Computed values

bare Cu(111), surface Cu atom (bonded to 9 Cu, and to Cl of the adsorbate; level with the adsorbate-free surface's top heavy atom; one of 3 alike) beside adsorbed atomic Cl, coverage 1.14 per nm² by PBEsol ΔSCF on r²SCAN+rVV10 geometries → Cu 2p3/2 core-electron binding energy (CEBE) from EF on a scale anchored to one measured line 932.58 eV, Cu 2p3/2 binding energy shift relative to the substrate peak -0.23 eV